## [VO4]³⁻(aq), four-coordinate tetrahedral, total spin 0
B3LYP-D4/C-PCM with no outer waters results
max. harmonic vib. freq.: 820 cm⁻¹

## magnesium solute at the Σ11[1-10](113) symmetrical tilt grain boundary in face-centered cubic iridium, one impurity atom per 0.86 nm²
r2SCAN meta-GGA results
remark: this method missed its lab check
segregation energy at the most stable site, relative to a substitutional site in bulk Ir (negative = favorable segregation): -0.21 eV